DFT results

When a (010)-oriented MnFe3Co surface (Cm) (3.9 Å thick) is calculated with r2SCAN, the work function is 4.57 eV.
When Ta5Pd (P4/mmm) is calculated with PET-OMAD-S (machine-learned potential), the lowest optical phonon at the zone centre (negative if imaginary) is 69.08 cm⁻¹.
We ran r2SCAN+rVV10 on the point defect Cl_Se (site 1 of 3) in Ga8Se3S5 (P1) (1 out of 6) (remark: doubtful: the moment doesn't fit the electron count, so bands are partly filled on this k-mesh) and found that its net spin moment of the cell is 0.778 μB and its largest spin moment on one atom is 0.077 μB.
When Sn substituting for Ga (next to 8 Ga and 4 Hf) in HfZrGa6 (P4/mmm) (1 in 24) is calculated with r2SCAN (remark: doubtful), the substitution energy is 1.17 eV.
We ran r2SCAN+rVV10 on the point defect Y_Ca in CaB2C2 (I4/mcm) (1 out of 8) (remark: doubtful: it includes the strain energy of another functional's geometry) and found that its substitution energy is -0.73 eV.
When a (100)-oriented beta-bismuth ferrite surface (Pnma) (11.1 Å thick) is calculated with HSE06 (remark: not the ground state), the calculated band gap is 2.15 eV.
We ran HSEsol+SOC on a (100)-oriented CsRbOsO4 surface (I-4) (16.6 Å thick) and found that its electron affinity is 2.85 eV.
We ran r2SCAN on Rb2Al2Se3S (P1) and found that its lattice constant a is 5.936 Å, its lattice constant b is 7.128 Å, its lattice constant c is 7.129 Å, its density is 3.286 g/cm³, its mean distance to the nearest neighbour is 2.631 Å and its mean distance from Al to its 4 nearest neighbours is 2.356 Å.